DFT results

Calculations on the reaction ZrCp(NMe2)3 → Zr(C5H5)(NMe2)2* + NMe2* (ZrCp(NMe2)3 = (cyclopentadienyl)tris(dimethylamido)zirconium) on amorphous HfO2 with 6.7 OH per nm² (1.19 nm² cell, gas at 10 Pa) with transition-state theory on rev-vdW-DF2//r2SCAN+rVV10 (remark: this method missed its lab check on sticking probabilities; a lower path may exist; includes a rearrangement of the surface; one patch of a glass that a learned potential made; the saddle may be that of another motion; with estimated vibrations) yield a log10 of the first-order rate constant for reaction of the adsorbed species, in s⁻¹, at 250 °C of -1.9.